[r2SCAN] amorphous oxide with a metal composition of In:Ga:Zn = 2:1:2, O atom (bonded to 2 In and 2 Zn; 3.31 Å from the defect) at an O vacancy (charge +2; the missing O was bonded to 2 In and 2 Zn; nearest metals Zn at 1.8 Å, In at 2.3 Å, Zn at 2.9 Å, In at 2.9 Å and Zn at 3.2 Å) (remark: such values missed their lab check; a learned potential made the glass): ¹⁷O C_Q = -1.33 MHz, EFG asymmetry parameter η = 0.76
[r2SCAN] monoclinic ordered Hf₀.₅Zr₀.₅O₂ (Pc), Ga_Hf defect, net spin 2 μB at charge +1 and 1 μB at charge 0, in a metastable form at charge 0 (remark: the same atoms are lower as another defect; one charge would lose its carrier to a band; such values missed their lab check): ħω_eff, charge state q = +1, along the +1/0 configuration coordinate = 19 meV, relaxation energy in charge state 0, from the equilibrium geometry of charge state +1 = 0.94 eV, Huang-Rhys parameter for charge state 0, from the relaxed geometry of charge state +1 = 26, ħω_eff, charge state q = 0, along the +1/0 configuration coordinate = 29 meV, free-to-bound emission linewidth at 0 K (electron capture in charge state +1) = 0.45 eV
[transition-state theory on HSE06-D3(BJ)//r²SCAN+rVV10] Ge(100)-(2×1), with one H on each dimer atom, etch step (*Ge)2(*GeH)GeF + HCl(g) → (*Ge)(*GeH)GeClF + *GeH (HCl breaking the Ge-Ge back bond), 1.28 nm² cell (remark: r2SCAN+rVV10 missed its lab check on barriers): base-10 logarithm of the reaction rate in s⁻¹ per unoccupied site, starting from the gaseous reactant at 1 Torr and 25 °C = -16.7, base-10 logarithm of the reaction rate in s⁻¹ per unoccupied site, starting from the gaseous reactant at 1 Torr and 250 °C = -8.2, base-10 logarithm of the reaction rate in s⁻¹ per unoccupied site, starting from the gaseous reactant at 1 Torr and 600 °C = -3.6, log10 of the rate constant in s⁻¹ for reaction from the adsorbed state at 25 °C = -13.7, log10 of the rate constant in s⁻¹ for reaction from the adsorbed state at 250 °C = -2.5, log10 of the rate constant in s⁻¹ for reaction from the adsorbed state at 600 °C = 3.6
[r²SCAN+rVV10] a-Al₂O₃ with a surface OH coverage of 7.2 per nm², Mo(CO)6 adsorbed on a full inhibitor layer of hexafluoroacetylacetone (enol) (bound by Hhfac + OH* → C5HO2F6* + H2O; 2.7 per nm²), 1.11 nm² cell (remark: one patch of a glass that a learned potential made; the slab has a lower form): nearest-neighbour distance from the molecule's O to inhibitor H = 2.49 Å, precursor Mo height above the top non-hydrogen atom of the undisturbed layer = 1.5 Å, net QTAIM (Bader) charge of the adsorbed species = 0.00 e
[LC-ωPBE-D3(BJ)/SMD//B3LYP-D4] the aqueous cleavage of the Si-O bond of Si(OH)2-O in the ring Si(OH)2O(Si(OH)2O)3 (a cluster model of SiO2) by HF2⁻, 3 further explicit waters, etchant at 1 mol/L, associative path (remark: this method missed its lab check; the change with temperature is unreliable): log₁₀(k_TST/s⁻¹) per bond (80 °C, [etchant] = 1 M) = 5.0
[transition-state theory with Eckart tunneling on ωB97M-V//ωB97X-D3(BJ)] gas-phase abstraction pathway from MoCl₅ + H to MoCl₄ + HCl (remark: not checked against measurements): base-10 logarithm of the high-pressure-limit probability of reaction per collision at 100 °C = -2.7, base-10 logarithm of the high-pressure-limit probability of reaction per collision at 200 °C = -2.5, base-10 logarithm of the high-pressure-limit probability of reaction per collision at 300 °C = -2.4, base-10 logarithm of the high-pressure-limit probability of reaction per collision at 400 °C = -2.3
[a mean-field microkinetic model on r²SCAN+rVV10//rev-vdW-DF2 (worse than guessing on published processes)] thermal ALD of Ni2Si on Ni-terminated δ-Ni2Si(100) (axes b < a < c) from Ni(EtCp)2, then SiHCl3, then H2, doses: 10 Pa for 2 s then 100 Pa for 10 s then 100 Pa for 10 s, with 5 s purges (remark: this model missed its lab check; growth from the precursor alone may be false; the model has no sink for the precursor's carbon, so any that stays limits growth; no growth of Ni2Si; that may be false, as this functional puts deposition too far uphill): net GPC (Ni, 100 °C) = 0.081 atoms/nm², net GPC (Si, 100 °C) = 0.041 atoms/nm², net GPC (Ni, 300 °C) = 0.010 atoms/nm², net GPC (Si, 300 °C) = 0.0087 atoms/nm²
[PBEsol (partly with r²SCAN force constants) + T-matrix and Boltzmann transport] beta-gallium(III) oxide (C2/m), Y_Ga defect, octahedral Ga site, neutral, 1e20 defects/cm³, 300 K, relaxation-time approximation (remark: the same calculation in r2SCAN missed its lab check): vibrational frequency below which modes carry 50% of the phonon heat flux = 2.0 THz, phonon mean free path (MFP) at which cumulative κ reaches 50% of the total = 57 nm